compound & case & functional & remark & result \\
\hline
decomposition of adsorbed cyclo[C(CC)CCHCHCHCH] to adsorbed cyclo[CCCHCHCHCH] and adsorbed C2 on Mo(111) & - & rev-vdW-DF2 & not checked against measurements & reaction energy at infinite separation of the adsorbed species -0.50 eV \\
zinc blende CdS & interstitial Si atom & HSE & a lower state may be missing; the guest may have taken a host atom's site; a further charge may be stable; this method missed its lab check & most positive stable charge state 4 e \\